Compound, Space group, Theory, net magnetization [μB/atom]
anti-La2O3-type Mg3N2, -, r2SCANh, 0.00
hexagonal hafnium nickel rhodium boride (HfNi3Rh3B3), "P6_3mc, no. 186", r²SCAN, 0.00